DFT results

Compound	Space group	Method	Result
ZnIr3Y2Ge4	P-4m2, No. 115	r²SCAN	ρλ product along the least favorable axis 42.2 ×10⁻¹⁶ Ω m²
Ba2Ir2Ga5	P4/mmm	r²SCAN	ρλ product along the least favorable axis 53.6 ×10⁻¹⁶ Ω m²
Co8Au	I4/mmm	r²SCAN	ρλ product along the least favorable axis 9.40 ×10⁻¹⁶ Ω m²; transport spin polarisation 60 %
Ag10Pd2Ca	Fmmm, No. 69	r²SCAN	ρλ product along the least favorable axis 14.9 ×10⁻¹⁶ Ω m²